Computed values

We ran r2SCAN+rVV10 on LiNb6Cl19 (Pmma) and found that its density ρ is 3.38 g/cc, its formation energy ΔEcp relative to the most competing phases is -16 meV atom⁻¹ and its cohesive energy is 4.28 eV atom⁻¹.
We ran DFT-r2SCAN on MgNi2O3 (Immm) and found that its density ρ is 5.77 g/cc, its formation energy ΔEcp relative to the most competing phases is 8 meV atom⁻¹ and its cohesive energy is 5.03 eV atom⁻¹.
We ran DFT-r2SCAN on cubic ZrO2 (Fm-3m) and found that its bulk modulus is 257 GPa. Experiment gives ZrO2 (cubic, Fm-3m) a bulk modulus of 239 GPa (film, nanostructure, nanocrystalline, 5-10 nm grains, stabilizer-free, derived from indentation, nanoindentation).
We ran DFT-r2SCAN on MnCo (Pm-3m) and found that its shear modulus is 119 GPa and its elastic modulus (E) is 299 GPa.
When BaAlF5 (P212121) (start: HSE06) is calculated with G0W0 from HSE06, the lowest direct QP gap from one-shot GW starting from HSE06 is 12.95 eV and the Eg^dir − Eg (HSE06+G0W0) is 0.00 eV.
When Li4Sr3P4 (Immm) is calculated with r2SCAN+rVV10, the density ρ is 3.17 g/cc, the formation energy ΔEcp relative to the most competing phases is -15 meV atom⁻¹ and the cohesive energy is 3.51 eV atom⁻¹.
When Cu2MgSiS4 (Pmn21) is calculated with DFT-HSE06, the E_f is -0.86 eV atom⁻¹.
We ran DFT-r2SCAN on Hf6CoGa2 (P-62m) (remark: the magnetic order is undecided) and found that its net magnetization is 0.04 μB per atom.
We ran DFT-r2SCAN on Sr3Fe2O7 (Cmcm) and found that its E_f is -2.43 eV atom⁻¹.
We ran the RPA on formation and cohesion (on r2SCAN's orbitals) on δ-AuSn and found that its E_coh (RPA) is 3.43 eV atom⁻¹.
When the (101) facet of scheelite-type KTcO4 is calculated with DFT-r2SCAN, the surface formation energy is 0.22 J m⁻².
We ran r2SCAN+rVV10 on Hg5TeS4 (P3m1) and found that its density ρ is 7.66 g/cc, its formation energy ΔEcp relative to the most competing phases is 63 meV atom⁻¹, its cohesive energy is 2.02 eV atom⁻¹ and its density of states at the Fermi energy is 0.05 per eV per atom.